According to DFT (r2SCAN), Sr4Cu2Ti2O11 [I4/mmm] has a density of 5.41 g cm⁻³, a decomposition energy (negative if stable) of 73 meV/atom, a cohesive energy (E_coh) of 5.54 eV/atom and a N(EF) of 0.13 per eV per atom.
At the DFT (r2SCAN) level, NaZn4Sb3 [R-3m] shows a density of 5.48 g cm⁻³, a cohesive energy (E_coh) of 2.00 eV/atom and a N(EF) of 0.12 per eV per atom.
At the r²SCAN+U level, BiCr2AsO6 [R3] shows a density of 5.69 g cm⁻³.
According to r²SCAN+rVV10, Mg2PtGe [P63/mmc] has a density of 7.40 g cm⁻³, a decomposition energy (negative if stable) of 210 meV/atom, a cohesive energy (E_coh) of 3.84 eV/atom and a N(EF) of 0.252 per eV per atom.
At the DFT (r2SCAN) level, BaHgO2 [P63/mmc] shows a density of 6.65 g cm⁻³, a decomposition energy (negative if stable) of 37 meV/atom and a cohesive energy (E_coh) of 3.79 eV/atom.
According to r²SCAN+rVV10, Mg3NiO4 [Pm-3m] has a density of 4.45 g cm⁻³, a decomposition energy (negative if stable) of -10 meV/atom and a cohesive energy (E_coh) of 5.31 eV/atom.
According to DFT (r2SCAN), Ba2ZrReO6 [Fm-3m] has a density of 7.68 g cm⁻³ and a cohesive energy (E_coh) of 6.40 eV/atom.
At the DFT-PBEsol level, Zr5Pb3B [P63/mcm] shows a density of 9.73 g cm⁻³ and a N(EF) of 0.54 per eV per atom.
According to DFT-PBE, BaZnF4 [I4/mcm] has a density of 4.49 g cm⁻³, a decomposition energy (negative if stable) of 59 meV/atom and a cohesive energy (E_coh) of 4.31 eV/atom.
According to r²SCAN+D4, PN4H8I [P4/nbm] has a density of 2.16 g cm⁻³ and a decomposition energy (negative if stable) of 5 meV/atom.
At the DFT (r2SCAN) level, LiAu2RhO4 [P2/m] shows a density of 9.90 g cm⁻³, a decomposition energy (negative if stable) of 26 meV/atom and a N(EF) of 0.42 per eV per atom.
At the r²SCAN+rVV10 level, NaLaO2 [I41/amd] shows a density of 4.96 g cm⁻³, a decomposition energy (negative if stable) of -63 meV/atom and a cohesive energy (E_coh) of 5.69 eV/atom.
According to DFT (r2SCAN), GeO2 [I-43m] has a density of 2.89 g cm⁻³, a decomposition energy (negative if stable) of 96 meV/atom and a cohesive energy (E_coh) of 4.91 eV/atom. Experiment gives GeO2 (phase not stated) a cohesive energy of 5.01 eV per atom (heats of formation). Experiment gives GeO2 (rutile, P42/mnm) a density of 6.2777 g/cm³ (298 K, X-ray density).
At the DFT (r2SCAN) level, LaAuGa [P-6m2] shows a density of 9.44 g cm⁻³, a decomposition energy (negative if stable) of 28 meV/atom and a N(EF) of 0.65 per eV per atom.
At the DFT (r2SCAN) level, δ-ZnCl2 shows a density of 2.92 g cm⁻³, a decomposition energy (negative if stable) of -746 meV/atom and a cohesive energy (E_coh) of 2.74 eV/atom. Measurements on ZnCl2 (Pna21) find a density of 2.98 g/cm³ (δ, calculated from lattice parameters). Measurements on ZnCl2 (phase not stated) find a cohesive energy of 184.8 kcal/mol (298 K).
According to DFT (r2SCAN), GdIr4B5 [P-4] has a density of 12.94 g cm⁻³, a decomposition energy (negative if stable) of 110 meV/atom, a cohesive energy (E_coh) of 6.79 eV/atom and a N(EF) of 0.20 per eV per atom.
At the r²SCAN+rVV10 level, Cs3Pb2F9 [R3m] shows a density of 5.74 g cm⁻³, a decomposition energy (negative if stable) of 31 meV/atom and a cohesive energy (E_coh) of 3.87 eV/atom.
At the r²SCAN+rVV10 level, PdSe2 [P2/m] (treated as non-magnetic) shows a density of 6.21 g cm⁻³, a cohesive energy (E_coh) of 3.51 eV/atom and a N(EF) of 0.076 per eV per atom. Experiment gives PdSe2 (distorted pyrite-type orthorhombic, Pbca) a density of 6.77 g/cm³.
According to r²SCAN+rVV10, GdCu2BSe4 [P3121] has a density of 6.43 g cm⁻³, a decomposition energy (negative if stable) of 77 meV/atom and a cohesive energy (E_coh) of 4.45 eV/atom.
At the DFT-PBE level, LiMgAuSn [F-43m] shows a density of 7.43 g cm⁻³, a cohesive energy (E_coh) of 2.66 eV/atom and a N(EF) of 0.20 per eV per atom.
According to r²SCAN+rVV10, RbAuSe2 [P2/m] has a density of 6.01 g cm⁻³ and a cohesive energy (E_coh) of 3.15 eV/atom.
At the r²SCAN+rVV10 level, AuInTe2 [I-42m] shows a density of 7.06 g cm⁻³ and a cohesive energy (E_coh) of 3.14 eV/atom.
According to DFT (r2SCAN), RhVO4 [Pnc2] has a density of 6.01 g cm⁻³ and a cohesive energy (E_coh) of 5.42 eV/atom.
According to DFT-PBE, Th9Fe2As8 [R-3m] has a density of 9.48 g cm⁻³, a decomposition energy (negative if stable) of 19 meV/atom, a cohesive energy (E_coh) of 5.91 eV/atom and a N(EF) of 0.63 per eV per atom.